Calculations on W$_\text{Ge}$ in rutile GeO$_2$ in P4$_2$/mnm, no. 136 (charge +1, spin 1/2, about D2h symmetry, nucleus: Ge with 6 O at 1.87 to 1.94 Å, 3.47 Å from the atom with the most spin, mean of 4 alike) with PBEsol on HSE06 geometries (remark: the isotropic part lacks core polarization) yield a ⁷³Ge isotropic HF parameter a of -14.1 MHz and a ⁷³Ge axial hyperfine parameter b (defined by A∥ = a + 2b) of -0.43 MHz.
With DD-PBE0 on HSE06 geometries, we obtain for Hg$_\text{Ge}$ in Ge-I (at the measured lattice, charge 0, spin 1, about C3v symmetry, nucleus: Ge with 4 Ge at 2.42 to 2.45 Å, 4.1 Å from the atom with the most spin, mean of 3 alike) (remark: the ground state is unsure; probably depends on the cell's size; sensitive to the k-mesh; the isotropic part lacks core polarization) a ⁷³Ge isotropic HF parameter a of 0.78 MHz and a ⁷³Ge axial hyperfine parameter b (defined by A∥ = a + 2b) of -0.24 MHz.
With r²SCAN on HSE06 geometries, we obtain for Se$_\text{Si}$ in zinc-blende Si$_{0.5}$Ge$_{0.5}$ (an ordered alloy, charge +1, spin 1/2, about Td symmetry, nucleus: Ge with 3 Si at 2.38 to 2.39 Å and 1 Se at 2.60 Å, with the most spin, mean of 4 alike) (remark: the isotropic part lacks core polarization) a ⁷³Ge isotropic HF parameter a of -13.7 MHz and a ⁷³Ge axial hyperfine parameter b (defined by A∥ = a + 2b) of -6.53 MHz.
Calculations on the Si$_\text{Al}$–Ge$_\text{Al}$ pair in 2H-AlN (charge +1, spin 1/2, about Cs symmetry, nucleus: Ge with 4 N at 1.93 to 2.24 Å, part of the defect and with the most spin) with HSE (remark: this charge is never the stable one; the isotropic part lacks core polarization) yield a ⁷³Ge isotropic HF parameter a of -719 MHz and a ⁷³Ge axial hyperfine parameter b (defined by A∥ = a + 2b) of -9.03 MHz.